Simulation summary

Al2FeZr4O (P-3m1, no. 164) by HSE06 hybrid DFT (remark: doubtful: it includes the strain energy of another functional's geometry) → formation energy -0.62 eV per atom
HfCuNS (R-3m, no. 166) by HSE06 hybrid DFT → calculated smallest direct gap 2.868 eV
YSc2Al2N5 (R3m) by r2SCAN meta-GGA → mean electron effective mass 0.35 electron masses
CuRu4 (I4/m, no. 87) by MACE-MPA-0 (machine-learned potential) → elastic constant C44 169.4 GPa, Poisson's ratio (Hill average) 0.293, longitudinal speed of sound in a polycrystal 6.205 km/s, transverse speed of sound in a polycrystal 3.356 km/s, elastic Debye temperature 467.9 K